| formula | space group | theory | remark | lowest optical phonon at the zone centre (negative if imaginary) [cm⁻¹] |
|---|---|---|---|---|
| Rh₂Ga₂Ge | #164 | MACE-MPA-0 (machine-learned potential) | - | 102.5 |
| TaCuZn₂ | #123 | PBEsol | - | 111.9 |
| Ta2MoSi2 | P4/mbm | MACE-MPA-0 (machine-learned potential) | - | 78.84 |
| Ba2P | Fd-3m | PET-OMAD-S (machine-learned potential) | - | 34.41 |
| Rh₆CuAl₅ | #65 | PBEsol | - | 111.7 |
| Rh₂PtIn | #139 | PET-OMAD-S (machine-learned potential) | - | 129.2 |
| Nb₅W₄Al | #123 | PET-MAD-S 1.6 (machine-learned potential) | - | 45.13 |
| La₂Pt₃NiIn₂ | #156 | PBEsol | - | 50.93 |
| IrPdSi₂ | #11 | PBEsol | - | 91.35 |
| Mg3Sc4Rh | P4/mmm | PET-OMat-S (machine-learned potential) | - | 68.42 |
| NbRh₂Al₃ | #123 | PET-OMat-S (machine-learned potential) | - | 106.7 |
| ZrSnS₂Se₂ | #12 | rVV10 | - | 14.65 |
| MgPt8 | I4/mmm | EAM (force field) | - | 71.33 |
| BaLa₂Se₃ | #164 | PBEsol | - | 75.75 |
| MnGaAl₂ | #139 | PET-OMat-S (machine-learned potential) | - | 152.1 |
| NbAu2Ag | P4/mmm | PET-OMat-S (machine-learned potential) | - | 71.76 |
| Rb2LiAlF6 | P-3m1 | PBEsol | - | 33.06 |
| La₃PtCu | #12 | PBEsol | - | 28.00 |
| BaIrPtGa₂ | #129 | PET-OMat-S (machine-learned potential) | - | 50.38 |
| Sr₂PdIn₂ | #12 | PET-MAD-S 1.6 (machine-learned potential) | - | 47.70 |
| Sc₂ZnAl₃ | #194 | PBEsol | - | 102.7 |
| YNi₂SiP | #107 | vdW-DF-cx | - | 167.5 |
| SrAuP | I-4m2 | MACE-MPA-0 (machine-learned potential) | - | 50.19 |
| MnAu₄Ag | #123 | MACE-MPA-0 (machine-learned potential) | not the ground state | 51.39 |